Simulation summary

## MnPuCl5 (C2/c)
r²SCAN+U+rVV10 results
net magnetic moment μ: 1.43 Bohr magnetons per atom

## Ag₂MgZr₂F₁₄ (C2/m)
r2SCAN meta-GGA results
net magnetic moment μ: 0.00 Bohr magnetons per atom

## Nb₂CoSi₂ (Immm)
r2SCAN meta-GGA results
net magnetic moment μ: 0.08 Bohr magnetons per atom

## Ti3Ga2Sn (Cmmm)
r2SCAN meta-GGA results
net magnetic moment μ: 0.00 Bohr magnetons per atom

## Ac₃Al₂VO₉ (P3̄m1)
r²SCAN+U results
net magnetic moment μ: 0.00 Bohr magnetons per atom

## Y₆Al₂Sb (Immm)
r2SCAN meta-GGA results
net magnetic moment μ: 0.00 Bohr magnetons per atom

## Mg3Sc4Se8 (C2/m)
r2SCAN meta-GGA results
net magnetic moment μ: 0.00 Bohr magnetons per atom

## V₂RuPd₆ (C2/m)
r2SCAN meta-GGA results
net magnetic moment μ: 0.22 Bohr magnetons per atom